First-principles data

compound & space group & theory & result & observed \\
\hline
Na4SbO5 & No. 79 & r²SCAN shifted to the HSE06 gap & ordinary-ray index of refraction at a wavelength of 589 nm 1.20; refractive index along the c axis at 589 nm 1.67 & - \\
C13H20O3 & No. 2 & r²SCAN+rVV10 shifted to the HSE06 gap & refractive index at 589 nm in a direction 26° from the a axis 1.59; n(589 nm) at 22° from the b axis 1.62; RI at 589 nm (28° from the c axis) 1.70 & - \\
Na3Tl3OsO8 & No. 12 & r²SCAN shifted to the HSE06 gap & refractive index along the c axis at 589 nm 1.89; refractive index n along [010] at λ = 589 nm 1.70; refractive index at 589 nm normal to the bc plane 2.10 & - \\
LaPrO2Te & No. 107 & r²SCAN shifted to the HSE06 gap & ordinary-ray index of refraction at a wavelength of 589 nm 2.71; refractive index along the c axis at 589 nm 2.47 & - \\
CsNa2TiBr6 & No. 1 & r²SCAN+U+rVV10 shifted to the HSE06 gap & n(589 nm) at 25° from the b axis 1.83; refractive index at 589 nm in a direction 21° from the a axis 1.84; RI at 589 nm (13° from the c axis) 1.86 & - \\
monazite-type strontium chromate & - & r²SCAN shifted to the HSE06 gap & refractive index n along [010] at λ = 589 nm 2.06; refractive index at 589 nm in a direction 20° from the a axis 2.08; RI at 589 nm (60° from the c axis) 2.15 & refractive index 2.01 \\
CuSbOSe & No. 26 & r²SCAN shifted to the HSE06 gap & index of refraction along a at a wavelength of 589 nm 3.97; refractive index n along [010] at λ = 589 nm 3.26; refractive index along the c axis at 589 nm 3.30 & - \\
C9H14O4S & No. 2 & r²SCAN+rVV10 shifted to the HSE06 gap & refractive index at 589 nm in a direction 38° from the a axis 1.58; n(589 nm) at 11° from the b axis 1.62; RI at 589 nm (29° from the c axis) 1.68 & - \\
Cu2MgSnTe4 & No. 31 & r²SCAN+rVV10 shifted to the HSE06 gap & index of refraction along a at a wavelength of 589 nm 3.30; refractive index n along [010] at λ = 589 nm 3.40; refractive index along the c axis at 589 nm 3.53 & - \\
KCr5O8 & C2/m & r²SCAN+U shifted to the HSE06 gap & refractive index at 589 nm in a direction 28° from the a axis 2.09; RI at 589 nm (44° from the c axis) 2.12; refractive index n along [010] at λ = 589 nm 2.20 & - \\
C13H16N4O2 & No. 2 & r²SCAN+rVV10 shifted to the HSE06 gap & n(589 nm) at 22° from the b axis 1.53; refractive index at 589 nm in a direction 28° from the a axis 1.97; RI at 589 nm (26° from the c axis) 1.98 & - \\
Ag5Bi2F12 & No. 12 & r²SCAN shifted to the HSE06 gap & refractive index n along [010] at λ = 589 nm 0.64; refractive index at 589 nm in a direction 31° from the a axis 1.16; RI at 589 nm (37° from the c axis) 1.91 & - \\